crystal & case & method & remark & result \\
\hline
shorted metal-ferroelectric-metal structure of Pca2_1 ZrO2(001) with Ti-terminated TiN(111) as top and bottom electrodes & 8 cation planes thick, rock-salt TiN strained to fit the film, abrupt single-domain model, polarization counted from cubic fluorite, with 1/2 O removed and 1/2 F added for each outermost cation at its top interface, polarized away from the top interface, at the interface that the polarization points away from & r2SCAN+rVV10 & not checked against measurements & d_int (last cation plane of the film to first plane of the electrode) 2.87 Å; out-of-plane buckling of the electrode's atomic layer adjacent to the film 0.12 Å; total Bader charge in the interface-side half of the electrode slab 4.40 e/nm²; mean F Bader charge (outermost F sites of the film) -0.85 e; mean O Bader charge (outermost O sites of the film) -1.41 e; z(outermost F) − z(outermost cations) in the film (z pointing outward) 1.49 Å \\
shorted metal-ferroelectric-metal structure of Pca2_1 Hf0.5Zr0.5O2(001) with N-terminated TiN(111) as top and bottom electrodes & 8 cation planes thick, ordered alloy, rock-salt TiN strained to fit the film, abrupt single-domain model, polarization counted from cubic fluorite, with 1/2 H added for each outermost cation at its top interface, polarized away from the top interface, at the interface that the polarization points toward & r2SCAN+rVV10 & not checked against measurements; an electrode reconstructed; the film reconstructed here & d_int (last cation plane of the film to first plane of the electrode) 2.09 Å; out-of-plane buckling of the electrode's atomic layer adjacent to the film 0.14 Å; total Bader charge in the interface-side half of the electrode slab -3.74 e/nm²; mean O Bader charge (outermost O sites of the film) -1.26 e; z(outermost O) − z(outermost cations) in the film (z pointing outward) 0.46 Å \\